DFT-HSE06 predicts that rhombohedral PmBN₂ (space group R-3c) (remark: 4f levels left out) has a calculated Eg of 3.3 eV.
DFT-r2SCAN gives Ti6AuGa5 (space group Immm) a calculated Eg of 0.0 eV.
DFT-HSE06 predicts that monoclinic LiTl₂IrO₆ (space group C2/m) has a calculated Eg of 0.0 eV.
DFT-HSE06 predicts that triclinic ZnV₄(PO₄)₆ (space group P-1) has a calculated Eg of 2.7 eV.